DFT results

According to r2SCAN meta-GGA, a Ga atom (bonded to 4 O; 3.70 Å from the defect) at interstitial H (charge -1; as H on metal; nearest metals In at 1.9 Å, In at 1.9 Å, Ga at 2.8 Å, Ga at 2.8 Å and Zn at 3.2 Å) in non-crystalline InGaZnO4 (remark: not checked against measurements; a learned potential made the glass; usually not the lowest form at this charge; includes a lasting rearrangement of the glass; without the cell's charged background, about 0.2 eV higher per unit of positive charge; with the core hole its sign may differ) has a ΔE_B(Ga 1s, initial state) with respect to the pristine-film Ga average of -0.02 eV and a change in the atom's initial-state Ga 1s binding energy on introducing the defect of -0.10 eV.